formula; symmetry; case; method; result
Cs1 O6 Pb3; P-31m, No. 162; -; r2SCAN; magnetization M 0.00 Bohr magnetons per atom
Mn2(OH)3I; P21/m; -; r2SCAN+rVV10; E_f -1.35 eV atom⁻¹
Ni2 P3 Si1; Pm, No. 6; -; LDA; E_f -0.47 eV atom⁻¹
Li7Ni4Si4; P-43m; no spin; r2SCAN; "crystal density 3.72 g/cc; cohesive energy 3.52 eV atom⁻¹; DOS at the Fermi level 0.42 per eV per atom"
Ba1 Bi1 Sr1; I4/mmm, No. 139; -; r2SCAN; mean atomic volume 42.9 Å³ per atom
CsCu2VS4; Ama2; -; r2SCAN+rVV10; E_f -1.00 eV atom⁻¹
Al4 As7 Li9; F-43m, No. 216; -; r2SCAN; E_f -0.61 eV atom⁻¹
LiHCO3·H2O; Pc, No. 7; -; r2SCAN+rVV10; E_f -1.44 eV atom⁻¹